crystal; space group; case; theory; remark; DOS near EF (about ±0.4 eV) [states/eV per atom]
Al4Ga2As3I3; Cm; -; rVV10; -; 0.250
SbAs4; C2/m; neutral Sb vacancy, 30-atom cell; DFT (PBEsol); -; 0.245
PdAuSn8; C2; Bi_{Sn} defect (site 1 of 2), sublattice concentration 1/24; DFT (PBEsol); -; 0.403
WRuO4; P-421m; P_{O} defect (next to 2 Ru and 1 W), sublattice concentration 1/16; r2SCAN meta-GGA; -; 0.209
TiNbN2; P4/mmm; -; DFT (PBEsol); -; 0.444
TaW2N3; P-6m2; -; DFT (PBE); -; 0.388
ZrTi2N3; I4/mmm; Hf_{Ti} defect, sublattice concentration 1/10; optB86b-vdW; -; 0.412
HfTiSi2; P21/m; Sb_{Si} defect (next to 4 Hf, 2 Si and 3 Ti), sublattice concentration 1/16; r2SCAN meta-GGA; doubtful: the average over energy may be far from the value at the Fermi level itself, and can even change the other way; 0.348
MoSTe; Pm; Bi_{Te} defect (site 2 of 4), 12.5% Bi-doped; PBE+D3(BJ); -; 0.420
HfTiVN3; P3m1; -; DFT-LDA; -; 0.532
Co3NiSi4; R3; Au substituting for Ni, 1 in 4; rev-vdW-DF2; -; 0.366
PtNi3Si4; Pm; -; r2SCAN+SOC; -; 0.278